compound; system; theory; remark; ΔE for filling V_O with ½F2 (q = 0 → +1, EF = E_CBM, negative if favorable) [eV]; ΔE for filling V_O with ½F2 (q = +2 → +1, EF = E_CBM, negative if favorable) [eV]
substitutional F at the O site in amorphous InGaZnO4 quenched at 3 K/ps; O site with Ga–O = 1.85 Å and Zn–O = 2.03, 2.07, 2.09 Å before defect formation; HSE06 (relaxed in HSE06); "a learned potential made the glass; not checked against measurements; one site in one model"; -4.69; -4.37